First-principles data

We ran r2SCAN on Mg₂Ru₂Ge (space group P4/mbm) and found that its interband ε_2 at 3 eV is 14 and its interband ε_2 at 5 eV is 8.9.
We ran r2SCAN on LaRhSi (space group Pnma) and found that its ratio of absorption cross-section to particle volume for a small sphere suspended in water at wavelengths of 400 to 700 nm is 12 μm²/μm³ and its ratio of absorption cross-section to particle volume for a small sphere suspended in water at wavelengths of 700 to 1350 nm is 5.0 μm²/μm³.
We ran r2SCAN on Sr₂Pd₄Zn₃Al (space group P4̄m2) and found that its density of states at the Fermi level is 0.41 per eV per atom.
When Mn3Fe2Sn(PO4)6 (space group P1) is calculated with r²SCAN+U, the magnetisation μ_0M is 0.13 T.
We ran r2SCAN on Nb₄ZnGeC₂ (space group P6̄m2) and found that its Ge quadrupolar coupling constant C_Q (absolute value) is 67.5 MHz, its highest Ge NQR frequency is 11.2 MHz and its EFG V_zz (C) is 0.01 ×10²¹ V/m².
We ran r²SCAN+U on CsBaCrO4 (space group P21/m) and found that its magnetisation μ_0M is 0.079 T.
We ran r²SCAN+U shifted to the HSE06 gap on BaVO₃ (space group C222₁) and found that its n(0) is 2.40, its high-frequency dielectric constant is 5.75, its refractive index at 589 nm is 2.70, its long-wavelength refractive-index anisotropy is 0.072, its double refraction for 589 nm light is 0.120 and its direct optical absorption onset E_onset at 1 μm⁻¹ is 2.40 eV.
When AcCrAsO₆ (space group C2) is calculated with r²SCAN+U, the E(VB) − E(VB−1) in the spin channel of the valence-band maximum is 0.05 eV.
We ran r²SCAN + spin-orbit coupling on ordered KI₀.₃₇₅Br₀.₅Cl₀.₁₂₅ (space group R3̄m) and found that its spin splitting of the valence band is 0.00 meV, its VB spin-splitting coefficient α is 0.00 eV Å, its conduction-band spin splitting Δ_c is 0.00 meV and its conduction-band spin-splitting coefficient α is 0.00 eV Å.
We ran r²SCAN+rVV10 on ordered Cs₀.₈Rb₀.₂Cl (space group I4/mmm) and found that its CBM effective mass is 0.43 m_0.
When BaCu₂CrS₄ (space group I222) is calculated with r²SCAN shifted to the HSE06 gap, the index of refraction for a-polarized light (589 nm) is 3.35, the refractive index along the b axis at 589 nm is 2.22 and the real part of the refractive index for E ∥ c at 589 nm is 2.87.
When LaMn2C2 (space group I4/mmm) is calculated with r2SCAN, the magnetisation μ_0M is 0.57 T and the spin polarization ratio at the Fermi level is -39 %.
We ran r2SCAN on Co2TaGa (space group P63/mmc) and found that its Ta quadrupolar coupling constant C_Q (absolute value) is 1062 MHz, its highest Ta NQR frequency is 227 MHz, its EFG V_zz (Ga) is 10.1 ×10²¹ V/m², its EFG asymmetry (Ga) is 0.16, its Ga quadrupolar coupling constant C_Q (absolute value) is 41.7 MHz and its highest Ga NQR frequency is 20.9 MHz.
When MgRh3Sn2 (space group Cmmm) is calculated with r2SCAN, the ρλ along the worst axis is 29.4 ×10⁻¹⁶ Ω m².
We ran r2SCAN on Rb₂PbRh₃F₁₂ (space group R3̄m) and found that its net spin moment is 0.1 μB/atom.
When Pt₆AgSn (space group P4/mmm) is calculated with r2SCAN (remark: metallic, and in good metals electrons carry most of the heat), the K/G is 4.56, the longitudinal sound velocity is 3.96 km/s, the transverse elastic wave velocity v_t is 1.63 km/s, the average sound speed v_avg is 1.85 km/s, the Debye temperature T_D is 218 K and the minimum lattice thermal conductivity is 0.63 W/mK.
When Y₃SbO₇ (space group P1̄) is calculated with r2SCAN, the B_0 is 162 GPa.
When CaIr₂Si₂ (space group I4/mmm) is calculated with r2SCAN, the DOS at the Fermi level (SOC included) is 0.26 per eV per atom and the E_coh (SOC) is 5.83 eV/atom.
We ran r2SCAN on Ni₂IrZn (space group Pmm2) and found that its B is 229 GPa.
When Sr₂Au₄In₃Sn (space group P4̄m2) is calculated with r2SCAN, the average Bader volume per Sr atom is 20.7 Å3, the average Bader volume per Au atom is 29.4 Å3, the average Bader volume per In atom is 22.3 Å3 and the average Bader volume per Sn atom is 25.4 Å3.
When Sc3Zn8Al (space group R3m) is calculated with r2SCAN, the Zn–Zn nearest-neighbor distance is 2.55 Å, the shortest Zn–Al distance is 2.96 Å and the shortest Sc–Zn distance is 2.98 Å.
We ran r²SCAN+rVV10 on Sr2NpZrS6 (space group P21/c) and found that its hole effective mass at 21° from the normal to the bc plane is 1.9 m_0 and its b-axis hole mass m_h,b is 2.2 m_0.
When Ba₃Zn₂Sn₃ (space group Cmcm) is calculated with r2SCAN, the calculated band gap with SOC is 0.00 eV.
When ScNiRuSi₂ (space group I4̄m2) is calculated with r2SCAN, the ratio of absorption cross-section to particle volume for a small sphere suspended in water at wavelengths of 400 to 700 nm is 19 μm²/μm³ and the ratio of absorption cross-section to particle volume for a small sphere suspended in water at wavelengths of 700 to 1350 nm is 5.1 μm²/μm³.